DFT results

GFN1-xTB (tight binding) predicts that TaPd$_7$ (Fm$\bar{3}$m, cubic) has a polycrystalline longitudinal sound velocity of 4.368 km s⁻¹, an aggregate shear-wave velocity V$_S$ of 2.095 km s⁻¹ and a θ$_D$ from the mean sound velocity of 283.1 K.
RPA@r²SCAN gives IrRu7 (Fm-3m) a heat of formation of 0.05 eV per atom.